First-principles data

Calculations on Cs2ThBr4F2 (C2/m, no. 12) with r²SCAN+rVV10 yield an absolute value of the nuclear quadrupole coupling constant of thorium of 4032 MHz, a highest Th NQR frequency of 1205 MHz, a principal EFG component Vzz at the Br site of 7.47 ×10²¹ V/m², a Br-site field-gradient asymmetry parameter of 0.90, an absolute value of the nuclear quadrupole coupling constant of bromine of 55.8 MHz and a highest Br NQR frequency of 31.5 MHz.
With r²SCAN, we obtain for BaUZrO6 (P-31c) an absolute value of the nuclear quadrupole coupling constant of oxygen of 0.642 MHz and a highest O NQR frequency of 0.184 MHz.
Calculations on SrCuPS4 (I-4, no. 82) with r²SCAN+rVV10 yield an absolute value of the nuclear quadrupole coupling constant of sulfur of 31.1 MHz and a highest S NQR frequency of 15.6 MHz.
Calculations on RbScHBP2O9 (P-1, no. 2) with r²SCAN yield an absolute value of the nuclear quadrupole coupling constant of scandium of 8.27 MHz, a highest Sc NQR frequency of 1.73 MHz, a principal EFG component Vzz at the H site of 4.10 ×10²¹ V/m², a H-site field-gradient asymmetry parameter of 0.11, an absolute value of the nuclear quadrupole coupling constant of hydrogen of 0.283 MHz and a highest H NQR frequency of 0.220 MHz.
With r²SCAN, we obtain for V3Co3Ga2 (Pn-3m, no. 224) an absolute value of the nuclear quadrupole coupling constant of gallium of 14.2 MHz and a highest Ga NQR frequency of 7.09 MHz.
Calculations on La2Ni2GeSi (P-6m2, no. 187) with r²SCAN yield an absolute value of the nuclear quadrupole coupling constant of germanium of 5.98 MHz, a highest Ge NQR frequency of 0.997 MHz, a principal EFG component Vzz at the Si site of 0.25 ×10²¹ V/m² and a Si-site field-gradient asymmetry parameter of 0.00.
With r²SCAN+rVV10, we obtain for CsTlCaCl6 (P312, no. 149) an absolute value of the nuclear quadrupole coupling constant of chlorine of 24.3 MHz and a highest Cl NQR frequency of 12.3 MHz.
Calculations on TiNb6Mn2 (C2/m, no. 12) with r²SCAN yield an absolute value of the nuclear quadrupole coupling constant of manganese of 15.6 MHz and a highest Mn NQR frequency of 4.14 MHz.
Calculations on BiVS2 (P-1, no. 2) with r²SCAN yield an absolute value of the nuclear quadrupole coupling constant of vanadium of 6.57 MHz and a highest V NQR frequency of 1.39 MHz.
With r²SCAN, we obtain for Mg2Pt3Ge (R-3m, no. 166) an absolute value of the nuclear quadrupole coupling constant of germanium of 33.4 MHz and a highest Ge NQR frequency of 5.56 MHz.
Calculations on C6H16Cu2F4N2O6P2 (P21/c, no. 14) with r²SCAN+rVV10 yield an absolute value of the nuclear quadrupole coupling constant of copper of 80.8 MHz, a highest Cu NQR frequency of 40.4 MHz, a principal EFG component Vzz at the P site of 7.20 ×10²¹ V/m² and a P-site field-gradient asymmetry parameter of 0.13.
Calculations on low-temperature clinopyroxene LiVSi2O6 with r²SCAN+U yield an absolute value of the nuclear quadrupole coupling constant of vanadium of 10.4 MHz and a highest V NQR frequency of 2.23 MHz.